Calculated properties

A Ta substitutional on Nb (Ta_Nb) in CaNb2Ir2 (space group I4/mmm) (site fraction 1/10) was studied in DFT-r2SCAN, where its substitution energy E_sub equals -0.12 eV.
Within r²SCAN+rVV10, a Cr substitutional on Pd (Cr_Pd) in Cu3Au-type PdCu3 (site fraction 1/8) is found to have a substitution energy E_sub of 1.08 eV.
Cl substituting for O (next to 2 B) in YBO2Se (space group Cmc21) (1 in 12) was studied in DFT-HSE06 (remark: doubtful: it includes the strain energy of another functional's geometry), where its substitution energy E_sub equals 6.87 eV.
Within PET-OMat-S (machine-learned potential), an Au substitutional on In (Au_In) (site 2 of 2) in gamma-InSe (site fraction 1/14) (remark: doubtful: it includes the strain energy of another functional's geometry) is found to have a substitution energy E_sub of 1.78 eV.
Within DFT-r2SCAN, O substituting for N in MgLa4N (space group P-1) (1 in 6) is found to have a substitution energy E_sub of -2.85 eV.
A Ge substitutional on Al (Ge_Al) (site 3 of 3) in GaAl5P6 (space group P-4m2) (site fraction 1/20) was studied in DFT-PBEsol, where its substitution energy E_sub equals 1.72 eV.
B substituting for Si in Li2CdSiO4 (space group Pmn21) (1 in 4) was studied in SOGGA, where its substitution energy E_sub equals 4.00 eV.
An Ag substitutional on Pd (Ag_Pd) (site 3 of 4) in TiPd9Al2 (space group P4/mmm) (site fraction 1/36) was studied in DFT-r2SCAN, where its substitution energy E_sub equals 0.37 eV.
Within DFT-PBEsol, Ti substituting for Ge (6-fold site) in gamma-Ge3N4 (space group Fd-3m) (1 in 24) is found to have a substitution energy E_sub of -2.53 eV.
Within DFT-r2SCAN, In substituting for Pt in fluorite-type PtSn2 (space group Fm-3m) (1 in 8) (remark: doubtful) is found to have a substitution energy E_sub of 2.65 eV.
Within DFT (LDA), an O substitutional on N (O_N) (next to 1 Al and 3 Ga) in InGa3Al2N6 (space group P31m) (site fraction 1/18) (remark: doubtful: it includes the strain energy of another functional's geometry) is found to have a substitution energy E_sub of -0.96 eV.
Within PET-MAD-S 1.6+D3(BJ) (machine-learned potential), a S substitutional on As (S_As) (next to 2 Al and 2 Ga) in ordered Ga0.75Al0.25As (space group P-4m2) (site fraction 1/16) is found to have a substitution energy E_sub of -0.49 eV.
Te substituting for S in Cu2ZnAsS4 (space group I-42m) (1 in 16) was studied in DFT-r2SCAN, where its substitution energy E_sub equals 0.74 eV.
Within DFT-r2SCAN, a Ta substitutional on Y (Ta_Y) in YPt2Cu (space group I4/mmm) (site fraction 1/8) (remark: doubtful) is found to have a substitution energy E_sub of 0.73 eV.
An I substitutional on Se (I_Se) in Cd4SSeTe2 (space group Amm2) (site fraction 1/4) was studied in DFT-r2SCAN, where its substitution energy E_sub equals 0.96 eV.
Within AM05, a Re substitutional on Ag (Re_Ag) in chalcopyrite AgInSe2 (space group I-42d) (site fraction 1/10) (remark: doubtful: it includes the strain energy of another functional's geometry) is found to have a substitution energy E_sub of 3.66 eV.
Within OFR2, N substituting for S in 1T-NbS2 (space group P-3m1) (1 in 18) (remark: doubtful: it includes the strain energy of another functional's geometry) is found to have a substitution energy E_sub of 0.61 eV.
Within DFT-PBEsol, a Li substitutional on Ti (Li_Ti) in CaTi2O4 (space group Cmcm) (site fraction 1/12) is found to have a substitution energy E_sub of 0.08 eV.
Within DFT-HSE06, a Co substitutional on Ni (Co_Ni) (12-fold site) in Ca3Ni7B2 (space group C2/m) (site fraction 1/21) is found to have a substitution energy E_sub of 1.06 eV.
Within DFT-r2SCAN, Hf substituting for Sc (site 2 of 2) in MgSc4Ag5 (space group P4/mmm) (1 in 16) is found to have a substitution energy E_sub of 0.89 eV.
Within r²SCAN+rVV10, a Bi substitutional on Sn (Bi_Sn) in Cu2CdSnS2Se2 (space group Fmm2) (site fraction 1/4) is found to have a substitution energy E_sub of 1.23 eV.
Within DFT-r2SCAN, Rh substituting for Ru in NaRuF6 (space group R-3) (1 in 4) (remark: doubtful: it relaxed to a cell whose proportions differ from the given one's by over 8%) is found to have a substitution energy E_sub of 2.67 eV.
Within SOGGA, Li substituting for Pt in orthorhombic PtSi (space group Pnma) (1 in 16) (remark: doubtful: it includes the strain energy of another functional's geometry) is found to have a substitution energy E_sub of 1.11 eV.
Within rev-vdW-DF2, Au substituting for Pt (site 2 of 2) in PtSi3As2 (space group P1) (1 in 6) (remark: doubtful: it includes the strain energy of another functional's geometry) is found to have a substitution energy E_sub of 2.01 eV.